Calculated properties

crystal; symmetry; system; method; remark; result
PbSbAsO6; P312; -; DFT (PBEsol); -; "orientationally averaged effective hole mass (harmonic average) 0.635 m0; ΔE_mix vs. P-31m PbSb2O6 and P-31m PbAs2O6 12.63 meV/atom; G_H 49.16 GPa; VRH Young's modulus 128.9 GPa; highest zone-center phonon frequency of the computed cell 657.9 cm⁻¹; Poisson's ratio ν_H in the Hill approximation 0.310"
Al2Ga2As3Sb; Pmm2, orthorhombic; -; DFT-LDA; doubtful; orientationally averaged effective hole mass (harmonic average) 0.106 m0
Mg2Sc2InGaC4; I-42m, tetragonal; -; DFT (PBEsol); -; "orientationally averaged effective hole mass (harmonic average) 4.378 m0; highest zone-center phonon frequency of the computed cell 547.6 cm⁻¹"
Pb3S2Se; P-3m1, trigonal; -; DFT (PBE); doubtful; orientationally averaged effective hole mass (harmonic average) 0.151 m0
YInGa2O6; R3, rhombohedral; -; DFT (PBE); -; orientationally averaged effective hole mass (harmonic average) 1.815 m0
beta-GaS; P63/mmc; -; r²SCAN+D3(BJ); -; orientationally averaged effective hole mass (harmonic average) 0.486 m0
Sc6Ga2AlInN10; Amm2, orthorhombic; -; DFT (PBEsol); doubtful: the gap is so narrow that the bands may be inverted; orientationally averaged effective hole mass (harmonic average) 0.492 m0
Ba2CaPbTi4O12; I4mm; -; optB88-vdW; doubtful; orientationally averaged effective hole mass (harmonic average) 1.628 m0
SnGeS2; Pmc21, orthorhombic; two-dimensional crystal, 1-layer; rev-vdW-DF2; doubtful; orientationally averaged effective hole mass (harmonic average) 0.893 m0
BN; P-6m2, hexagonal; two-dimensional crystal, 1-layer; DFT-LDA; -; orientationally averaged effective hole mass (harmonic average) 0.615 m0
InAl3O6; R3, rhombohedral; -; DFT (PBE); -; orientationally averaged effective hole mass (harmonic average) 2.038 m0
orthorhombic GeSe; -; two-dimensional crystal, 1-layer; rev-vdW-DF2; doubtful; orientationally averaged effective hole mass (harmonic average) 0.196 m0
In2Ga2AlP5; R3m, rhombohedral; -; DFT (PBEsol); -; orientationally averaged effective hole mass (harmonic average) 0.214 m0
In3Al2GaP3As3; Cm, monoclinic; -; DFT (PBEsol); -; "orientationally averaged effective hole mass (harmonic average) 0.155 m0; G_H 35.62 GPa; VRH Young's modulus 91.14 GPa; Poisson's ratio ν_H in the Hill approximation 0.279; H_V (empirical estimate) 5.379 GPa"
SnGeSSe; P21/m, monoclinic; -; rev-vdW-DF2; -; orientationally averaged effective hole mass (harmonic average) 0.284 m0
Al2InGa2P3As2; Cm; -; DFT (PBE); doubtful; orientationally averaged effective hole mass (harmonic average) 0.213 m0